Calculated properties

SnAlAgTe4 in #82 by r²SCAN+rVV10 -> ρ_calc 5.51 g cm⁻³, formation energy with respect to competing phases 10 meV atom⁻¹, E_coh per atom 3.22 eV per atom
alpha-Bi2O3 in #14 by r²SCAN+rVV10 -> ρ_calc 9.52 g cm⁻³, formation energy with respect to competing phases -52 meV atom⁻¹, E_coh per atom 4.07 eV per atom; vs experiment: density = 9.371 g/cm³ (α (bismite), 298 K, X-ray density), cohesive energy = 1735.6 kJ/mol (298 K, standard enthalpy of atomisation)
ZnLa2 in #140 by r2SCAN meta-GGA -> ρ_calc 6.67 g cm⁻³, formation energy with respect to competing phases 58 meV atom⁻¹, E_coh per atom 3.29 eV per atom, total density of states (TDOS) at E_F 1.02 per eV per atom
ZrNa3N2 in #164 by r2SCAN meta-GGA -> ρ_calc 2.63 g cm⁻³, formation energy with respect to competing phases 122 meV atom⁻¹, E_coh per atom 3.78 eV per atom, total density of states (TDOS) at E_F 0.36 per eV per atom